{"compound": "Hf3Cr2In3", "space_group": "Immm", "method": "PBEsol", "remark": "not the ground state", "energy of formation [eV/atom]": 0.05}
{"compound": "PbZnTe2", "space_group": "P4/mmm", "method": "r2SCAN", "energy of formation [eV/atom]": -0.24}
{"compound": "MgPb₂Sn₂Te₅", "space_group": "#160", "method": "TM", "energy of formation [eV/atom]": -0.43}
{"compound": "Co₅Si₆", "space_group": "#71", "method": "HSE06", "energy of formation [eV/atom]": -0.30}
{"compound": "CdSnMg₂O₄", "space_group": "#25", "method": "rev-vdW-DF2", "energy of formation [eV/atom]": -1.76}
{"compound": "Ag4TeSe5", "space_group": "I4/m", "method": "HSE06", "remark": "doubtful: it includes the strain energy of another functional's geometry", "energy of formation [eV/atom]": -0.03}
{"compound": "CdSnZn₂O₄", "space_group": "#10", "method": "PBEsol+D3(BJ)", "remark": "doubtful: it includes the strain energy of another functional's geometry", "energy of formation [eV/atom]": -1.16}
{"compound": "Y₃Pt₃Sn", "space_group": "#63", "method": "r2SCAN", "remark": "doubtful: it relaxed to a cell whose proportions differ from the given one's by over 8%", "energy of formation [eV/atom]": -1.20}
{"compound": "AlB₄P₄Sb", "space_group": "#44", "method": "r2SCAN", "energy of formation [eV/atom]": -0.18}
{"compound": "Co2B", "space_group": "Fddd", "method": "SevenNet-l3i5 (machine-learned potential)", "energy of formation [eV/atom]": -0.28}
{"compound": "Sr2CuNiO3Se", "space_group": "P4/nmm", "method": "SOGGA", "energy of formation [eV/atom]": -1.64}
{"compound": "TaMoReSe₆", "space_group": "#8", "method": "r²SCAN+D3(BJ)", "energy of formation [eV/atom]": -0.73}
{"compound": "Pb₂ZnSnS₄", "space_group": "#166", "method": "PBEsol", "energy of formation [eV/atom]": -0.49}
{"compound": "GeH3BrClF", "space_group": "Pnma", "method": "HSE06+D3(BJ)", "remark": "doubtful: it includes the strain energy of another functional's geometry", "energy of formation [eV/atom]": -0.44}
{"compound": "MnIrCoSn", "space_group": "#216", "method": "RPA@PBEsol", "remark": "doubtful: it includes the strain energy of another functional's geometry", "energy of formation [eV/atom]": -0.25}
{"compound": "Be₃ZnS₃Te", "space_group": "#6", "method": "MACE-MPA-0 (machine-learned potential)", "energy of formation [eV/atom]": -0.69}
{"compound": "Ti₄ZrC₂Se", "space_group": "#187", "method": "PET-MAD-S 1.6 (machine-learned potential)", "energy of formation [eV/atom]": -0.87}
{"compound": "RuInSe₄", "space_group": "#14", "method": "MACE-MPA-0 (machine-learned potential)", "remark": "doubtful: it relaxed to a cell whose proportions differ from the given one's by over 8%", "energy of formation [eV/atom]": -0.27}
{"compound": "CdGa2", "space_group": "I4/mmm", "method": "PBEsol", "energy of formation [eV/atom]": 0.05}
{"compound": "Mg3RuPd2Pb3", "space_group": "P-62m", "method": "PBEsol", "energy of formation [eV/atom]": -0.21}
{"compound": "W2AlC", "space_group": "P63/mmc", "method": "optB86b-vdW", "energy of formation [eV/atom]": -0.01}
{"compound": "Y₂Au₃Si", "space_group": "#25", "method": "vdW-DF-C09", "remark": "doubtful: it includes the strain energy of another functional's geometry", "energy of formation [eV/atom]": -0.81}
{"compound": "TaNi₇", "space_group": "#225", "method": "PBEsol", "energy of formation [eV/atom]": -0.13}
{"compound": "LaY₂RhPd₂Sn₃", "space_group": "#38", "method": "mBEEF", "energy of formation [eV/atom]": -1.07}